Calculated properties

Formula; Case; Theory; Remark; Result
clean Si(001)-2×1, strained by −3.0% in its plane; reaction SiH3CH3(g) → SiH2CH3* + H* (dissociative adsorption) at the two atoms of one dimer (bare Si and bare Si), 2.22 nm² cell; RPBE//r2SCAN+rVV10; r2SCAN+rVV10 missed its lab check on barriers; "forward reaction barrier from the adsorbed state 0.38 eV; ΔETS with reactants at infinite separation as reference 0.35 eV; activation energy for the back reaction 1.91 eV"
OH-terminated amorphous SiO2 (4.1 OH nm⁻²); "etch step (*O)2Si(OH)2 + HCOOH(g) → (*O)Si(OCHO)(OH)2 + *OH (HCOOH breaking the Si-O back bond; once the site has reacted with 1 H2O), at the Si that starts bonded to O at 1.61, O at 1.63, O at 1.63 and O at 1.63 Å, whose 1.63 Å bond breaks, 1.45 nm² cell"; HSE06-D3(BJ)//r2SCAN+rVV10; "r2SCAN+rVV10 missed its lab check on barriers; one patch of a glass that a learned potential made; one site of one small amorphous model; the surface is metastable, as it has a lower form"; "ΔE‡ relative to the adsorbed reactants 1.49 eV; saddle-point energy relative to the separated-reactant asymptote 0.62 eV; energy barrier for the reverse reaction 0.61 eV"